An S atom (in C2H5S; bonded to C, and to Al of the surface; accepting an H bond from O) of reacted EtSH (split into C2H5S (on Al) and H (on O)) on bare α-Al2O3(1-102) (coverage 0.82 per nm²) was studied in HSE06 ΔSCF on r2SCAN+rVV10 geometries (remark: not checked against measurements; other products may be lower), where its shift in sulfur 2p3/2 binding energy from that of sulfur bonded to hydrogen and carbon in ethanethiol vapour equals -2.54 eV. An S atom (bonded to O and 2 Cl) of intact adsorbed SOCl2 on Ru(0001) with a quarter monolayer of atomic oxygen adsorbed at hcp hollows in a (2×2) arrangement (surface concentration Γ = 0.99 nm⁻²) was studied in PBEsol ΔSCF on r2SCAN+rVV10 geometries (remark: not checked against measurements; at best metastable, as a reacted form is lower), where its work-function-corrected S 2p3/2 binding-energy shift (φ of the adsorbate-free surface added) relative to S coordinated by O and 2 Cl in the free SOCl$_2$ molecule equals -3.28 eV. An S atom (in F3S; bonded to 3 F, and to Ge of the surface) of reacted SF6 (split into F3S (on Ge), F (on Ge) and 2 × F (on Si)) on uncovered (100) face of Si$_{0.5}$Ge$_{0.5}$, reconstructed into asymmetric dimers with primitive (2×2) periodicity (surface concentration Γ = 0.82 nm⁻²) was studied in PBEsol ΔSCF on r2SCAN+rVV10 geometries (remark: not checked against measurements; one random arrangement of the alloy; other products may be lower; less sure, as electrons probably drifted into a level that the hole pulls down), where its S 2p3/2 BE shift from S with 6 bonded F neighbors in SF$_6$ vapor equals -8.67 eV.